DFT results

DFT (r2SCAN) predicts that cubic AmPd2 in No. 227 has an intraband plasma frequency of 2.75 eV, an rms Fermi velocity ⟨v_F²⟩^(1/2) of 3.06 ×10⁵ m/s, a ρ0 × λ of 23.3 ×10⁻¹⁶ Ω m² and a spin polarization of the current of 20 %. DFT (r2SCAN) predicts that La4Cu in I4/m has an intraband plasma frequency of 3.03 eV, an rms Fermi velocity ⟨v_F²⟩^(1/2) of 3.39 ×10⁵ m/s, a ρ0 × λ of 19.3 ×10⁻¹⁶ Ω m², a smallest principal plasma frequency of 3.00 eV, a largest intraband plasma frequency of 3.08 eV and a ρλ product along the best axis of 18.7 ×10⁻¹⁶ Ω m². DFT (r2SCAN) gives tetragonal Y2Ni4Ga3Sn in No. 115 an intraband plasma frequency of 4.54 eV, an rms Fermi velocity ⟨v_F²⟩^(1/2) of 4.81 ×10⁵ m/s, a ρ0 × λ of 12.1 ×10⁻¹⁶ Ω m², a smallest principal plasma frequency of 3.70 eV, a largest intraband plasma frequency of 4.91 eV and a ρλ product along the best axis of 10.1 ×10⁻¹⁶ Ω m². r2SCAN+rVV10 gives 1T-NbTe2 in No. 164 an intraband plasma frequency of 3.37 eV, an rms Fermi velocity ⟨v_F²⟩^(1/2) of 4.49 ×10⁵ m/s, a ρ0 × λ of 20.6 ×10⁻¹⁶ Ω m², a smallest principal plasma frequency of 1.40 eV, a largest intraband plasma frequency of 4.01 eV and a ρλ product along the best axis of 14.8 ×10⁻¹⁶ Ω m². DFT (r2SCAN) gives Zr3Fe8Al in P3m1 an intraband plasma frequency of 2.22 eV, an rms Fermi velocity ⟨v_F²⟩^(1/2) of 2.51 ×10⁵ m/s, a ρ0 × λ of 28.3 ×10⁻¹⁶ Ω m², a smallest principal plasma frequency of 2.14 eV, a largest intraband plasma frequency of 2.26 eV and a ρλ product along the best axis of 27.7 ×10⁻¹⁶ Ω m². DFT (r2SCAN) predicts that tetragonal PtCu2Zn in No. 119 has an intraband plasma frequency of 7.22 eV, an rms Fermi velocity ⟨v_F²⟩^(1/2) of 10.2 ×10⁵ m/s, a ρ0 × λ of 9.68 ×10⁻¹⁶ Ω m², a smallest principal plasma frequency of 6.47 eV, a largest intraband plasma frequency of 8.53 eV and a ρλ product along the best axis of 7.01 ×10⁻¹⁶ Ω m². r2SCAN+rVV10 predicts that Y2Se in P-3m1 has an intraband plasma frequency of 1.56 eV, an rms Fermi velocity ⟨v_F²⟩^(1/2) of 2.10 ×10⁵ m/s, a ρ0 × λ of 43.9 ×10⁻¹⁶ Ω m², a smallest principal plasma frequency of 1.30 eV, a largest intraband plasma frequency of 1.68 eV and a ρλ product along the best axis of 37.7 ×10⁻¹⁶ Ω m². DFT (r2SCAN) predicts that cubic Ir2MnGa in No. 225 has an intraband plasma frequency of 4.51 eV, an rms Fermi velocity ⟨v_F²⟩^(1/2) of 5.00 ×10⁵ m/s and a ρ0 × λ of 12.8 ×10⁻¹⁶ Ω m². r2SCAN+rVV10 gives B2 NpTe an intraband plasma frequency of 2.78 eV, an rms Fermi velocity ⟨v_F²⟩^(1/2) of 4.89 ×10⁵ m/s, a ρ0 × λ of 31.9 ×10⁻¹⁶ Ω m² and a spin polarization of the current of 48 %. DFT (r2SCAN) predicts that tetragonal ZrCuSi2 in No. 129 has an intraband plasma frequency of 4.22 eV, an rms Fermi velocity ⟨v_F²⟩^(1/2) of 5.43 ×10⁵ m/s, a ρ0 × λ of 15.9 ×10⁻¹⁶ Ω m², a smallest principal plasma frequency of 3.38 eV, a largest intraband plasma frequency of 4.58 eV and a ρλ product along the best axis of 13.7 ×10⁻¹⁶ Ω m². DFT (r2SCAN) gives tetragonal TiNi12Al3 in No. 123 an intraband plasma frequency of 2.88 eV, an rms Fermi velocity ⟨v_F²⟩^(1/2) of 2.46 ×10⁵ m/s, a ρ0 × λ of 18.2 ×10⁻¹⁶ Ω m², a smallest principal plasma frequency of 2.29 eV, a largest intraband plasma frequency of 3.14 eV and a ρλ product along the best axis of 15.5 ×10⁻¹⁶ Ω m². DFT (r2SCAN) predicts that tetragonal Sr2Zn3InAl4 in No. 115 has an intraband plasma frequency of 5.10 eV, an rms Fermi velocity ⟨v_F²⟩^(1/2) of 8.21 ×10⁵ m/s, a ρ0 × λ of 16.2 ×10⁻¹⁶ Ω m², a smallest principal plasma frequency of 4.26 eV, a largest intraband plasma frequency of 5.47 eV and a ρλ product along the best axis of 14.4 ×10⁻¹⁶ Ω m². DFT (r2SCAN) gives orthorhombic Sc3Pt in No. 62 an intraband plasma frequency of 1.83 eV, an rms Fermi velocity ⟨v_F²⟩^(1/2) of 1.56 ×10⁵ m/s, a ρ0 × λ of 25.8 ×10⁻¹⁶ Ω m², a smallest principal plasma frequency of 1.57 eV, a largest intraband plasma frequency of 2.13 eV and a ρλ product along the best axis of 18.7 ×10⁻¹⁶ Ω m². DFT (r2SCAN) predicts that hexagonal Ca2CuGe3 in No. 191 has an intraband plasma frequency of 2.89 eV, an rms Fermi velocity ⟨v_F²⟩^(1/2) of 5.20 ×10⁵ m/s, a ρ0 × λ of 32.2 ×10⁻¹⁶ Ω m², a smallest principal plasma frequency of 2.48 eV, a largest intraband plasma frequency of 3.56 eV and a ρλ product along the best axis of 22.9 ×10⁻¹⁶ Ω m². DFT (r2SCAN) predicts that tetragonal Ag2AuSb in No. 123 has an intraband plasma frequency of 7.49 eV, an rms Fermi velocity ⟨v_F²⟩^(1/2) of 11.9 ×10⁵ m/s, a ρ0 × λ of 10.7 ×10⁻¹⁶ Ω m², a smallest principal plasma frequency of 6.91 eV, a largest intraband plasma frequency of 7.77 eV and a ρλ product along the best axis of 10.2 ×10⁻¹⁶ Ω m². DFT (r2SCAN) predicts that tetragonal CaMg8Rh4 in No. 139 has an intraband plasma frequency of 4.32 eV, an rms Fermi velocity ⟨v_F²⟩^(1/2) of 6.04 ×10⁵ m/s, a ρ0 × λ of 17.2 ×10⁻¹⁶ Ω m², a smallest principal plasma frequency of 3.45 eV, a largest intraband plasma frequency of 4.70 eV and a ρλ product along the best axis of 14.8 ×10⁻¹⁶ Ω m².